Computed values

crystal  case  theory  remark  energy of the highest point on the proposed reaction path with respect to the isolated adsorbed products [eV]
elementary step SiH₃Cl(ads) → SiH₃(ads) + Cl(ads) on CO-precovered (5.7 nm⁻²) δ-Ni₂Si(100) with Ni termination, indexed in the b < a < c setting  1.05 nm² cell  RPBE//rev-vdW-DF2  the layer rearranges into a higher form than its reference, and a lower one may exist; the barrier may be too high, as the path starts above the reactants' lowest state; no saddle was found on the path  0.99
reaction AlH(CH3)2* → AlH(CH3)* + CH3* on Al-terminated γ-TiAl(110) precovered with 7.3 I per nm²  1.37 nm² cell  rev-vdW-DF2  this method missed its lab check on clean surfaces' barriers; the surface itself rearranges; an adsorbed state may be short-lived; the layer rearranges into a lower form than its reference; the layer has a lower arrangement that the search missed; the barrier may be too high, as the path starts above the reactants' lowest state; counts from the reactant's rearranged layer; the top may be too high, as its layer is in a higher form than the reactant's; the search may have missed a lower arrangement of the layer; may include a further rebuilding of the surface; no saddle was found on the path  1.11